Calculated properties

Task: estimate the DFT (r2SCAN) result for NpOBr (P4/nmm).
Answer: ΔHf -2.90 eV per atom

Q: What does PBEsol give for Si: silicon with 1 Ge and 1 P added, and 3 Si removed, in charge state −2, structure d3fbdd?
A: The net change in energy since the start is -0.72 eV.

Task: estimate the DFT (PBE) result for PdCu4 (P213).
Answer: net magnetization 0.00 μB/atom

Q: What does r2SCAN+rVV10 give for CaLaTeI3 (P21/m)?
A: The volume is 38.8 Å³ per atom.